First-principles data

Formula & Case & Method & Remark & Result \\
\hline
clean Pt(111) & H2O adsorbed on a full inhibitor layer of pyridine (bound by pyridine → C5H4N* + ½ H2; 4.2 per nm²), surface cell area 1.67 nm² & RPBE//r2SCAN+rVV10 & r2SCAN+rVV10 missed its lab check on layers' densities and losses & molecular adsorption energy (negative if bound) 0.04 eV \\
amorphous SiO2 with 4.1 OH per nm² & reaction O-H* + MoCl5 → O-MoCl4* + HCl at a full inhibitor layer of (dimethylamino)dimethyl(octyl)silane (bound by SiMe2(nOct)(NMe2) + H* → SiC10H23* + C2H7N; 2.8 per nm²), 1.45 nm² cell, gas at 10 Pa & transition-state theory on HSE06-D3(BJ)//r2SCAN+rVV10 & not checked against measurements; a higher saddle may lie on the way; an unconfirmed saddle; one patch of a glass that a learned potential made; the slab has a lower form; with estimated vibrations & lg(k/s⁻¹) for the reaction starting from the adsorbed state, 400 °C -13.7 \\
a-HfO$_{2}$ slab with 6.7 surface OH per nm² & inhibitor layer of FC6H4NH2 (bound by FC6H4NH2 + OH* → C6H5NF* + H2O), 1.19 nm² supercell, coverage of 0.8 molecules/nm² & r2SCAN+rVV10 & one patch of a glass that a learned potential made & slab HOMO energy vs. vacuum -4.92 eV; lowest unoccupied level of the slab relative to vacuum -1.67 eV \\
clean Cu(111) & reaction Mo(PhEt)2 → MoC8H10* + C8H10* (Mo(PhEt)2 = bis(ethylbenzene)molybdenum), surface cell area 1.48 nm² & RPBE//r2SCAN+rVV10 & r2SCAN+rVV10 missed its lab check on barriers; a structure isn't fully relaxed; the path was followed in a higher electronic state; the saddle may be that of another motion & saddle-point energy relative to the isolated reactants 2.48 eV \\
clean W(110) & reaction Hf(NMe2)4 → Hf(NMe2)3* + NMe2* (Hf(NMe2)4 = tetrakis(dimethylamido)hafnium) at a full inhibitor layer of (3-aminopropyl)triethoxysilane (bound by APTES → SiC7H18NO2* + C2H5O*; 1.3 per nm²), in-plane cell area 1.48 nm², pressure of the gas 10 Pa & transition-state theory on rev-vdW-DF2//r2SCAN+rVV10 & not checked against measurements; an unconfirmed saddle; its electronic state is in doubt; the reference layer relaxed to a lower form; with estimated vibrations & lg(k/s⁻¹) for the reaction starting from the adsorbed state, 250 °C -19.4 \\
clean Ru(0001) & (cyclopentadienyl)tris(dimethylamido)hafnium adsorbed on a full inhibitor layer of (dimethylamino)trimethylsilane (bound by SiMe3(NMe2) → SiC5H14N* + ½ H2; 1.9 per nm²), surface cell area 1.57 nm² & transition-state theory on r2SCAN+rVV10 & not checked against measurements; with estimated vibrations & Arrhenius parameter E$_{a}$ of molecular desorption at 250 °C 0.67 eV; log10 of the prefactor of molecular desorption in s⁻¹ at 250 °C 19.1; log10 of the rate constant for non-dissociative desorption in s⁻¹ at 150 °C 11.1; log10 of the rate constant for non-dissociative desorption in s⁻¹ at 250 °C 12.7 \\
amorphous WO$_{3}$ with an OH density of 4.1 nm⁻², as a model of native W oxide & tetrakis(dimethylamido)hafnium adsorbed on a full inhibitor layer of 3-hexyne (bound by hexyne + H* → C6H11*; 2.7 per nm²), less one molecule per cell,, surface cell area 1.46 nm² & transition-state theory on r2SCAN+rVV10 & not checked against measurements; one patch of a glass that a learned potential made; with estimated vibrations & Arrhenius parameter E$_{a}$ of molecular desorption at 250 °C 0.85 eV; log10 of the prefactor of molecular desorption in s⁻¹ at 250 °C 19.1; log10 of the rate constant for non-dissociative desorption in s⁻¹ at 150 °C 9.0; log10 of the rate constant for non-dissociative desorption in s⁻¹ at 250 °C 10.9; log10 of the rate constant for non-dissociative desorption in s⁻¹ at 350 °C 12.2 \\
Co native oxide surface model: wurtzite CoO(0001), 5.7 OH/nm², all bridging & reaction Ru(tmm)(CO)3 → C7H5O3Ru* + H* (by C-H scission, and then H2O leaves to the gas; Ru(tmm)(CO)3 = tricarbonyl(trimethylenemethane)ruthenium) at a full inhibitor layer of butanethiol (bound by BuSH + OH* → C4H9S* + H2O; 5.7 per nm²), less one molecule per cell,, surface cell area 1.40 nm² & HSE06-D3(BJ)//r2SCAN+rVV10 & not checked against measurements & final-state energy with products adsorbed, relative to reactants at infinite separation 2.05 eV; E(separated products) − E(separated reactants) 2.32 eV \\